DFT results

With r²SCAN+rVV10, we obtain for Pt(111) on Pd₇Se₄(010) an interface separation energy of 2.25 J m-2, a shortest nearest-neighbor distance across the interface of 2.45 Å and a work function difference (Pt minus Pd₇Se₄) of 0.800 eV.
With r²SCAN+rVV10, we obtain for Al(100) on NiMnSb(110), lattice match 3 an interface separation energy of 2.09 J m-2, a shortest nearest-neighbor distance across the interface of 2.31 Å and a work function difference (Al minus NiMnSb) of -0.181 eV.
Calculations on ScNbO₄(010) on TeO₃(01-12) with r²SCAN+rVV10 yield an interface separation energy of 2.06 J m-2, a shortest nearest-neighbor distance across the interface of 1.92 Å and an interface dipole of -2.28 eV.
Calculations on PaAs(100) on RbPrSe₂(10-14) with r²SCAN+rVV10 (remark: this method failed a lab check: work of separation) yield an interface separation energy of 0.720 J m-2.